single Al atom adsorbed on Cu(100) by GGA-PBEsol (remark: the same calculation in r2SCAN+rVV10 missed its lab check on barriers) -> hopping diffusion barrier in the easiest direction 0.551 eV, barrier for exchange with a surface atom 0.772 eV
a single Ir adatom on Ru(0001), with a full layer of H in fcc hollows by r2SCAN+rVV10 (remark: this method missed its lab check on barriers; the adatom is metastable, as it's lower once it enters or rearranges the surface; it may sink or react before it hops) -> hopping diffusion barrier in the easiest direction 1.051 eV
single Cu adatom on the Mo_0.75Sb_0.25 top layer of Mo(110) by r2SCAN+rVV10 (remark: not checked against measurements; a lower site may have been missed; the added element's arrangement is assumed) -> hopping diffusion barrier in the easiest direction 0.680 eV, barrier for exchange with a surface atom 0.585 eV
one Zn atom adsorbed on the Ta-terminated side of a clean θ-TaN(0001) slab by RPBE (remark: the same calculation in r2SCAN+rVV10 missed its lab check on barriers) -> hopping diffusion barrier in the easiest direction 0.207 eV
single Ni atom adsorbed on W(100) by r2SCAN+rVV10 (remark: this method missed its lab check on barriers; a lower route may have been missed; the slab's magnetism may be an artefact) -> hopping diffusion barrier in the easiest direction 1.097 eV